Compound, Symmetry, Case, Functional, Result
orthorhombic NbO4V, "Cmmm, orthorhombic", -0.8% (001) biaxial strain, PBEsol, longest distance from Nb to its first shell of neighbours 2.002 Å; strain normal to the (001) plane 0.756 %
HfZrNb2O8, Pmm2, +2.25% biaxial strain in the (001) plane, PBE, longest distance from Nb to its first shell of neighbours 2.066 Å; strain normal to the (001) plane -1.050 %
monoclinic CNNbTa, "Cm, monoclinic", at a pressure of 3 GPa, PBE, longest distance from Nb to its first shell of neighbours 2.263 Å; change in volume -0.978 %
orthorhombic Nb3O8Ta, "C222, orthorhombic", +2% (100) biaxial strain, r2SCAN, longest distance from Nb to its first shell of neighbours 2.258 Å; strain normal to the (100) plane -1.418 %
monoclinic I2NbO, "C2, monoclinic", -3% uniaxial deformation along [001], PBE+D3(BJ), longest distance from Nb to its first shell of neighbours 2.049 Å; mean transverse strain 0.812 %
monoclinic As2NbP2Ta, "Cm, monoclinic", +2% uniaxial deformation along [001], PBEsol, longest distance from Nb to its first shell of neighbours 3.285 Å; mean transverse strain -0.514 %
orthorhombic NbP2Ta, "Imm2, orthorhombic", -, PBE, longest distance from Nb to its first shell of neighbours 2.544 Å
TaNbO5, Pmn21, -1% uniaxial strain along [010], LDA, longest distance from Nb to its first shell of neighbours 2.211 Å; mean transverse strain 0.180 %
monoclinic AsNb2P, "Cc, monoclinic", -1.6% (001) biaxial strain, r2SCAN, longest distance from Nb to its first shell of neighbours 2.610 Å; strain normal to the (001) plane 1.643 %
Li2TaNbO6, Amm2, +1.5% biaxial strain in the (100) plane, PBEsol, longest distance from Nb to its first shell of neighbours 1.976 Å; strain normal to the (100) plane -0.728 %
orthorhombic HfNb2O8Ti, "Cmm2, orthorhombic", +1.5% (010) biaxial strain, PBEsol, longest distance from Nb to its first shell of neighbours 2.062 Å; strain normal to the (010) plane -0.596 %